r²SCAN shifted to the HSE06 gap gives NaY(CN2)2 (space group Pbcn) an a-axis refractive index at 589 nm of 2.34, a real part of the refractive index for E ∥ b at 589 nm of 1.68 and a refractive index at 589 nm for light polarized along c of 1.68.

r²SCAN+U predicts that RbV(SO4)2 (space group P-3) has an average Bader charge of Rb of 0.92 e, an average Bader charge of V of 2.08 e, an average Bader charge of S of 4.10 e and an average Bader charge of O of -1.40 e.

r2SCAN meta-GGA predicts that LaYAgAu (space group F-43m) has a L* value of 71, a CIE a* of 9, a b* coordinate in CIELAB colour space of -7 and a CIE 1976 a,b chroma of 12.

r2SCAN meta-GGA predicts that ordered ZrGe0.5Si0.5 (space group P21/m) has a free-carrier plasma frequency of 2.56 eV, an RMS Fermi velocity of 4.84 ×10⁵ m/s, an electrical resistivity times electron MFP of 37.9 ×10⁻¹⁶ Ω m², an ωp,min of 2.49 eV, a plasma frequency along the direction where it is highest of 2.60 eV and a ρλ product along the best axis of 35.7 ×10⁻¹⁶ Ω m².

r²SCAN+rVV10 gives Tl3CrSb2Te6 (space group C2/m) a calculated band gap Eg of 0.0 eV.

r2SCAN meta-GGA predicts that NbSi (space group Cmcm) has an unscreened free-carrier plasma energy ħω_p of 5.50 eV, a smallest principal Drude plasma energy ħω_p of 4.69 eV, a lowest plasmon energy of 20.25 eV, a total solar absorptance of an opaque surface of 43 %, a luminous transmittance of a 10 nm thick film of 23 % and a width of the hyperbolic region of 0.00 eV.

r²SCAN+rVV10 predicts that C6H8N2O (space group P21/c) has a number of electrons in occupied 2p states per C atom of 2.7, a centroid of the occupied C 2p PDOS (E_VBM = 0) of -5.08 eV, a number of electrons in occupied 1s states per H atom of 0.6, a centroid of the occupied H 1s PDOS (E_VBM = 0) of -6.06 eV, a number of electrons in occupied 2p states per O atom of 4.7 and a centroid of the occupied O 2p PDOS (E_VBM = 0) of -4.05 eV.

r2SCAN meta-GGA gives Pd5Pt2Al (space group Pbam) a mean atomic volume of 15 A^3/atom.

r2SCAN meta-GGA predicts that Nb3Co4B7 (space group Cmcm) has a C11 of 468 GPa, a C12 of 201 GPa, a C13 of 213 GPa, a C22 of 576 GPa, a C23 of 124 GPa and a C33 of 551 GPa.

r2SCAN meta-GGA gives Y2Hf4In3N3 (space group C2/c) an average Bader charge of Y of 1.61 e, an average Bader charge of Hf of 1.50 e, an average Bader charge of In of -1.06 e and an average Bader charge of N of -2.02 e.

r²SCAN+rVV10 gives Ag3SF6 (space group Cmc21) an ε2 at 0.5 eV excluding the intraband (Drude) term of 0.00, an ε2 at 0.75 eV excluding the intraband (Drude) term of 0.00, an ε2 at 1 eV excluding the intraband (Drude) term of 0.00, an ε2 at 1.25 eV excluding the intraband (Drude) term of 0.00, an ε2 at 1.5 eV excluding the intraband (Drude) term of 0.00 and an ε2 at 2 eV excluding the intraband (Drude) term of 0.36.

r²SCAN+rVV10 gives Lu2ZnSe4 (space group Fd-3m) an energy offset between the first and second valence bands of 0.00 eV.

r2SCAN meta-GGA predicts that tetragonal spinel lithium zinc niobate has an ab-plane hole mass of 4.0 mₑ and an effective mass of holes in the c direction of 1.9 mₑ.

r2SCAN meta-GGA gives CaPt2ZnGa (space group I-4m2) an ε2 at 3 eV excluding the intraband (Drude) term of 10 and an ε2 at 5 eV excluding the intraband (Drude) term of 4.7.

r²SCAN+rVV10 predicts that AgPSe4 (space group P-1) has a me* at 4° from c of 0.43 mₑ, a me* at 19° from the (100) plane normal of 1.6 mₑ and a me* at 19° from b of 4.2 mₑ.

r2SCAN meta-GGA predicts that Ta2NiPt (space group P4mm) has a σ_abs/V for a small spherical nanoparticle in water at λ = 400–700 nm of 9.5 μm²/μm³ and a σ_abs/V for a small spherical nanoparticle in water at λ = 700–1350 nm of 4.4 μm²/μm³.